Compound & Symmetry & Theory & V/N [Å³ per atom] \\
\hline
Ta2NbMo13 & P4/mmm & HISS & 15.7 \\
AgAuCd4Ga2O8 & C2 & r2SCAN meta-GGA & 15.1 \\
ordered Cd0.5Zn0.5S & Pna2_1 & PET-OMAD-S+D3(BJ) (machine-learned potential) & 21.2 \\
Zr3CoRh2Cu3Si6 & F222 & GGA-PBEsol & 14.2 \\
Rh2PdSn & I4/mmm & r2SCAN meta-GGA & 15.5 \\
calcium metavanadate & C2/c & HSE06 hybrid DFT & 16.2 \\
MnFe2Co8Ni & Cmm2 & MACE-MPA-0 (machine-learned potential) & 11.3 \\
MgCu2Zn4 & R-3m & r2SCAN meta-GGA & 13.8 \\